First-principles data

Crystal; Symmetry; Method; Remark; Energy of formation [eV/atom]; expt.
barium iridium germanide BaIrGe3; I4mm; HSE06 hybrid DFT; doubtful: it includes the strain energy of another functional's geometry; -0.6; -
hafnium tantalum bismuth phosphide Hf3TaBi2P2; P3m1; PET-OMAD-S (machine-learned potential); -; -0.7; -
VAuGa intermetallic; P-62m; MACE-MPA-0 (machine-learned potential); "not the ground state; doubtful: it relaxed to a cell whose proportions differ from the given one's by over 8%"; 0.0; -
Al3InPSb3; R3m; SevenNet-0 (machine-learned potential); -; -0.2; -
Cs2NaInH6; Fm-3m; RPA@r²SCAN; -; -0.2; -
Ag3Co4Si4; I-43m; DFT (PBEsol); -; -0.1; -
Cd4MgS3Te2; Cm; r²SCAN+D3(BJ); doubtful: it includes the strain energy of another functional's geometry; -0.8; -
S3Se5V4; Cm; HSE06+D3(BJ); doubtful: the cell isn't fully relaxed; -0.9; -
RuPt2AgAl2; P-4m2; r²SCAN+SOC; -; -0.2; -
ScCo4Zn; F-43m; PET-OMat-S (machine-learned potential); -; -0.2; -
Ti4VIr3 intermetallic; I4/mmm; r2SCAN meta-GGA; -; -0.8; -
hexagonal LiO; P6_3/mmc; DFT (PBEsol); -; -1.5; formation enthalpy = -634.3 kJ/mol for Li2O2 (298.15 K)
indium gallium phosphide InGaP2; P3m1; DFT (PBEsol); -; -0.3; -
Al5As2Sb3; Imm2; GAM; -; 0.3; -
lanthanum tantalum oxide LaTaO4; I4_1/a; DFT-LDA; -; -3.6; -
AuSbO4; I-4; MACE-MPA-0 (machine-learned potential); doubtful: it relaxed to a cell whose proportions differ from the given one's by over 8%; -0.8; -
PbSe3TeZn3; Pm; r²SCAN+SOC; -; -0.6; -
BaCaFSb; P4/nmm; HSE06 hybrid DFT; -; -2.2; -
GePb2Te3; P-3m1; DFT (PBEsol); -; -0.3; -
RhNi4Al5 intermetallic; P4/mmm; HSE06 hybrid DFT; doubtful: it includes the strain energy of another functional's geometry; -0.8; -
LiHfPdGa; F-43m; DFT (PBEsol); -; -0.6; -
AsLa6PSe4; C2/m; PET-OMat-S (machine-learned potential); -; -1.9; -
CrTiAs2; P-3m1; HSE06 hybrid DFT; -; -0.7; -
Hf4N2SZn; P-6m2; vdW-DF2; doubtful: it includes the strain energy of another functional's geometry; -1.2; -